[HISS] β-trisilicon tetranitride, hydrogen at an interstitial site next to a titanium-for-silicon substitution, net spin 1 μB at charge -2 and 0 μB at charge -3, in a metastable form at charge -2 (remark: a lower electronic state was found; the pair isn't bound at some charges; such values missed their lab check): relaxation energy (charge -2, from the geometry of charge -3) = 1.43 eV, Huang Rhys factor (charge -2, from the geometry of charge -3) = 27, effective phonon energy (charge -2, along the -2/-3 configuration coordinate) = 48 meV, relaxation energy (charge -3, from the geometry of charge -2) = 1.24 eV, Huang Rhys factor (charge -3, from the geometry of charge -2) = 22, effective phonon energy (charge -3, along the -2/-3 configuration coordinate) = 50 meV
[ωB97X-D3(BJ)] gas-phase addition MoO2Cl2 + SiH3N(CH3)2 → MoO(N(CH3)2)(SiH3O)Cl2: reaction entropy at 298 K and 1 bar = -164.2 J/(mol K), zero-point contribution to the reaction enthalpy = 4.7 kJ/mol
[HSE] rutile GeO2 (space group P42/mnm), As on Ge's site, charge 0, spin 1/2, about D2h symmetry, nucleus: O with 2 Ge at 1.87 Å and 1 As at 1.95 Å, 1.95 Å from the atom with the most spin, mean of 2 alike (remark: this charge is never the stable one): isotropic ¹⁷O hyperfine coupling a = -115 MHz, axial ¹⁷O hyperfine coupling b (A∥ = a + 2b) = -11.1 MHz, quadrupole coupling eQVzz/h of ¹⁷O = 8.19 MHz, field-gradient asymmetry η = 0.17, net spin on the atom (in its Voronoi cell) = 0.072 electrons, net s spin on the atom (in its PAW sphere) = 0.013 electrons
[r²SCAN+rVV10] Ge(100)-(2×1), with one Br on each dimer atom, etch step (*Ge)2(*GeBr)GeBr + HF(g) → (*Ge)2GeBrF + *GeHBr (HF breaking the Ge-Ge dimer bond), 1.28 nm² cell (remark: its k-points omit Γ, so the gap may be too wide): highest occupied level of the slab (before the step, relative to vacuum) = -6.04 eV, lowest unoccupied level of the slab (before the step, relative to vacuum) = -4.78 eV
[B3LYP-D4/C-PCM] third transition state in the aqueous cleavage of the Hf-O bond of Hf(OSiH3)2(OH)-OSiH3 (a cluster model of a silicate of Hf) by HF, 3 further explicit waters, etchant at 1 mol/L, a path on which the metal first binds the new group; at this point: Hf-O breaks: Hf-O distance (bond to the leaving group) = 2.906 Å, magnitude of the imaginary frequency = 82 cm-1
[ωB97M-V/SMD//B3LYP-D4] the aqueous oxidation of the Al-N bond of Al(OH)2(H2O)-NH2 (a cluster model of AlN) by H2O2, 3 further explicit waters, etchant at 1 mol/L, multistep oxidation (remark: this method missed its lab check; probably too high, as this functional overestimates saddles with a long O-O bond; the metal has fewer neighbors than in many solids, so may react far more easily than its film; the metal may hold too few waters; ωB97M-V's barriers on metals are below measured ones): Gibbs energy barrier at 25 °C (largest rise from the reactants or any minimum reached first) = 150.7 kJ/mol, log10 of the Eyring rate per bond in s⁻¹ (25 °C, 1 mol/L of etchant) = -13.6
[optB88-vdW on rev-vdW-DF2 geometries] bare Cu(100) substrate, ordered monolayer of the alcohol C18H38O (R-OH → RO* + ½ H2, R = octadecyl), 3.94 molecules per nm², 1 per cell (remark: not checked against measurements; noisy by about 0.05 eV): work function of the uncoated surface = 4.82 eV
[HSE] Al2SbAs (space group P-4m2, #115), phosphorus at an interstitial site, an ordered alloy (remark: a lower state may be missing; this method missed its lab check on levels): emission width at 300 K (hole capture at charge -1) = 0.30 eV
[r²SCAN+rVV10] a 5-atom Mg cluster on monolayer MoTe2, lowest flat-lying form: shortest Mg-Mg distance within the cluster = 3.02 Å, shortest distance to a surface Te atom = 3.06 Å, net Bader charge on the cluster = 2.32 e, net Hirshfeld spin moment on the cluster = 0.0 μB, adhesion energy against the free cluster frozen in this shape (positive if bound) = 2.70 eV
[r²SCAN] amorphous In-Zn oxide (In:Zn = 1:3), Zn atom (bonded to 4 O; 3.93 Å from the defect) at an O vacancy with one H 4.1 Å away (charge -1; as H on metal; the missing O was bonded to 1 In and 3 Zn; the metals nearest to the vacant site are In at 1.4 Å, Zn at 1.8 Å, Zn at 2.1 Å, Zn at 2.7 Å and Zn at 3.3 Å) (remark: such values missed their lab check; a learned potential made the glass; it may ionize in a larger cell; metals trap two of the electrons, and in HSE06 such forms are almost never as stable as charge +1): quadrupole coupling C_Q of ⁶⁷Zn = 16.0 MHz, field-gradient asymmetry η = 0.46
[r²SCAN on HSE06 geometries] cassiterite (tin(IV) oxide), silver-for-tin substitution, charge 0, spin 1/2, about C2h symmetry, nucleus: O with 2 Sn at 2.02 Å and 1 Ag at 2.17 Å, 2.17 Å from the atom with the most spin, mean of 2 alike (remark: in a test radical the isotropic part was over 25% off the all-electron value): isotropic ¹⁷O hyperfine coupling a = -81.6 MHz, axial ¹⁷O hyperfine coupling b (A∥ = a + 2b) = -36.8 MHz
[LAK on r²SCAN geometries] amorphous ternary oxide containing indium and zinc in a mole ratio of 2 to 1, Zn atom (neighbours O at 1.94, 1.95, 1.99 and 2.00 Å; nearest metal Zn at 2.78 Å; 6.76 Å from the defect) at an O vacancy holding one H (charge 0; as H on metal; the missing O was bonded to 2 In and 2 Zn; nearest metals Zn at 1.8 Å, Zn at 2.1 Å, In at 2.5 Å, In at 2.8 Å and In at 3.1 Å) (remark: not checked against measurements; a learned potential made the glass; it may ionize in a larger cell; the isotropic part lacks core polarization; this form is never the stable one in HSE06): isotropic ⁶⁷Zn hyperfine coupling = 20.7 MHz, principal ⁶⁷Zn hyperfine value (smallest in size) = 19.1 MHz, principal ⁶⁷Zn hyperfine value (middle in size) = 19.6 MHz, principal ⁶⁷Zn hyperfine value (largest in size) = 23.3 MHz
[r²SCAN] alpha-quartz silicon(IV) oxide, zirconium-for-silicon substitution next to a germanium-for-silicon substitution, net spin 0 μB at charge 0 and 1 μB at charge -1 (remark: the same atoms are lower as another defect; the pair isn't bound at some charges; this method missed its lab check): transition level above valence band (0/-1) = 5.79 eV, transition level below conduction band (0/-1) = 0.82 eV
[ωB97M-V//ωB97X-D3(BJ)] the gas-phase dissociative ionization e⁻ + Co(CO)2(NO)(thf) → Co(CO)2(NO) + THF⁺ + 2 e⁻, thf: tetrahydrofuran (remark: not checked against measurements; spin-contaminated): thermochemical threshold energy at 0 K = 9.98 eV
[RPBE on rescaled rev-vdW-DF2 geometries] Ni_Al in NiAl(100) (Al-terminated, top-plane site) (remark: the same calculation in rev-vdW-DF2 missed its lab check on pure metals; the clean slab may be magnetic): substitution energy (Ni taken from ferromagnetic solid Ni, Al returned to solid Al) = 0.12 eV
[LDA on r²SCAN+rVV10 geometries] slab model of the tetragonal ZrO2 (101) surface (P42/nmc, free-standing, 6 cation layers), indexed on a 3.6 × 3.6 × 5.2 Å cell, with 2 H2O taken up on each face, doped with 1 Si for Zr per 45 Å² cell, dopants in the second cation layer (remark: the same calculation in r2SCAN+rVV10 missed its lab check): segregation energy from the film's middle (negative if favorable) = -0.799 eV per Si